Compound & Space group & System & Theory & Result \\
\hline
K1 Na2 P1 & #59 & - & DFT-HSE06 & lowest zone-centre optic mode frequency (negative when imaginary) 51.46 cm⁻¹ \\
ordered Sr0.25Ca0.75Te0.5S0.5 & #65 & +1.5% equibiaxial strain in (001) & DFT-r2SCAN & unit-cell edge length a 8.796 angstrom; b lattice parameter 12.62 angstrom; c-axis lattice parameter 4.296 angstrom; density 3.671 g/cm³; nearest-neighbor distance averaged over all atoms 3.063 angstrom; shortest Sr–X distance (X in the first shell) 3.122 angstrom \\